Calculated properties

the gas-phase reaction AsH2(NiPr2) → AsH3 + iPrN=CMe2 was studied in CCSD(T)//PBE0-D3(BJ) (remark: not checked against measurements), where its reaction enthalpy at 298 K equals 27.0 kJ/mol.
Within optB88-vdW//PBE0-D3(BJ), the gas-phase reaction CH3CH(CH3)NHCCH → CH3CHNHCCH + CH3 (remark: not checked against measurements) is found to have a reaction enthalpy at 298 K of 326.3 kJ/mol.
the gas-phase reaction MnCp2 + H2O → MnCp(OH) + CpH was studied in PBE0-D3(BJ) (remark: not checked against measurements; a ground state's spin is unsure), where its reaction enthalpy at 298 K equals 36.5 kJ/mol and its reaction entropy ΔSr (298 K, 1 bar) equals 29 J/(mol K).
Within r2SCAN-D4//ωB97X-D3(BJ), the gas-phase ligand-exchange reaction MoCl4 + AlI3 → MoCl3I + AlClI2 (remark: not checked against measurements) is found to have an enthalpy of reaction at 298 K of -18.6 kJ/mol.
the gas-phase reaction CH3N(CH3)CH2C(CH3)O → CH3C(CH2)O + N(CH3)2 was studied in r2SCAN-D4//PBE0-D3(BJ) (remark: not checked against measurements), where its reaction enthalpy at 298 K equals 259.7 kJ/mol.
Within ωB97M(2)//PBE0-D3(BJ), the gas-phase reaction MoO2(acac)2 → MoO2(CH3C(O)CHC(CH2)O) + Hacac (Hacac: acetylacetone (enol), acac: acetylacetonate) (remark: not checked against measurements) is found to have a reaction enthalpy at 298 K of 208.5 kJ/mol.
the gas-phase reaction Ru(CH3)Cp(CO)2 → Ru(CH3)Cp(CO) + CO was studied in RPBE//PBE0-D3(BJ) (remark: the same calculation in ωB97M-V missed its lab check), where its reaction enthalpy at 298 K equals 195.0 kJ/mol.
the gas-phase ligand exchange Ir(acac)(CO)2 + Si2H6 → IrH(CO)2 + CH3C(O)CHC(CH3)OSiH2SiH3 (acac: acetylacetonate) was studied in ωB97M-V//ωB97X-D3(BJ) (remark: not checked against measurements), where its enthalpy of reaction at 298 K equals 148.1 kJ/mol, its reaction Gibbs energy ΔrG at 100 °C and 1 bar equals 131.1 kJ/mol, its reaction Gibbs energy ΔrG at 200 °C and 1 bar equals 126.4 kJ/mol, its reaction Gibbs energy ΔrG at 300 °C and 1 bar equals 121.7 kJ/mol and its reaction Gibbs energy ΔrG at 400 °C and 1 bar equals 117.0 kJ/mol.
the gas-phase reaction cyclo[CH2CH2CH2CH2CH2CH2CHCH] → cyclo[CH2CH2CH2CHCHCH2CHCH] + H2 was studied in rev-vdW-DF2//PBE0-D3(BJ) (remark: not checked against measurements), where its reaction enthalpy at 298 K equals 96.1 kJ/mol.
the gas-phase ligand-exchange reaction WO2Cl2 + AlH3 → WH(O)2Cl + AlH2Cl was studied in PBE0-D3(BJ)//ωB97X-D3(BJ) (remark: not checked against measurements), where its enthalpy of reaction at 298 K equals -32.5 kJ/mol.
the gas-phase oxidative addition IrCp(CO) + H2O → IrHCp(OH)(CO) was studied in r2SCAN-D4//ωB97X-D3(BJ) (remark: the same calculation in ωB97M-V missed its lab check on transition metals' reaction enthalpies; strong spin-orbit coupling is left out), where its enthalpy of reaction at 298 K equals -129.5 kJ/mol.
the gas-phase protolysis Ru(EtCp)2 + HI → Ru(EtCp)I + EtCpH (EtCpH: 1-ethylcyclopentadiene) was studied in r2SCAN-D4//ωB97X-D3(BJ) (remark: the same calculation in ωB97M-V missed its lab check on transition metals' reaction enthalpies), where its enthalpy of reaction at 298 K equals 161.6 kJ/mol.